1. MoIr2Al (P4/mmm): r²SCAN atomic volume 14 Å³ per atom
2. (100)-oriented tetragonal Al$_4$PAs$_2$Sb surface (I$\bar{4}$2m, #121), 11.5 Å thin film: r²SCAN CBM depth below vacuum 4.6 eV
3. triclinic Cu$_{10}$In$_5$B$_5$AsS$_{19}$ (P1, #1): PBEsol (remark: doubtful: the moment doesn't fit the electron count, so bands are partly filled on this k-mesh) theoretical width of the largest electronic gap close to E$_F$ 0.954 eV, theoretical ε(lowest unoccupied) − ε(highest occupied) 0.000 eV
4. (0001)-oriented rhombohedral MgMn$_2$F$_6$ surface (R$\bar{3}$, #148), 10.1 Å thin film: r²SCAN+rVV10 surface energy γ 0.2 J/m2
5. orthorhombic Ta$_3$B$_4$ (Immm, #71), substitutional Mo impurity at the Ta site ($\mathrm{Mo_{Ta}}$) (12-fold site), on 1 of 15 sublattice sites: MACE-MPA-0 (machine-learned potential) substitution energy 1.2 eV
6. monoclinic CaNi$_4$Al$_8$ (C2/m, #12), neutral Ni monovacancy ($\mathrm{V_{Ni}}$), 26-atom cell, chemical potentials of the pure elements: HSE06 (remark: doubtful: it includes the strain energy of another functional's geometry) defect formation energy 2.3 eV
7. tetragonal SrMgLaIn (P4mm, #99): PBEsol density of states within about 0.2 eV of the Fermi energy 0.794 states/eV per atom, ⟨v$_F$⟩ 2.944 10⁵ m/s, Hill-averaged shear modulus G$_H$ 16.85 GPa, Hill-averaged Young's modulus 43.21 GPa, elastic stiffness c11 43.65 GPa, elastic stiffness c12 26.44 GPa
8. tetragonal Ag$_6$Cu (I4/mmm, #139), neutral antisite Cu on the Ag sublattice ($\mathrm{Cu_{Ag}}$) (site 2 of 3), 35-atom cell, Cu-rich growth conditions: PBEsol defect formation energy 0.4 eV
9. (10$\bar{1}$0)-oriented hexagonal HfNi$_3$Ge$_2$ surface (P6$_3$/mmc, #194), 7.0 Å thin film: HSE06 vacuum work function 4.6 eV
10. cubic La$_4$Rh$_3$ (I$\bar{4}$3d, #220): r²SCAN+SOC (remark: doubtful: the average over energy may be far from the value at the Fermi level itself, and can even change the other way) density of states within about 0.4 eV of the Fermi energy 0.554 states/eV per atom
11. Pb$_4$CdTe$_5$, slab model of the (100) surface, approximately 8 Å thick, {322} in cubic notation, with selenium replacing the outermost tellurium: PBEsol+D3(BJ) CBM depth below vacuum 4.1 eV
12. AlBAs2 (R3m), neutral As-on-Al antisite (site 2 of 2), 72-atom cell: PBEsol+D3 theoretical width of the largest electronic gap close to E$_F$ 0.435 eV, theoretical ε(lowest unoccupied) − ε(highest occupied) 0.435 eV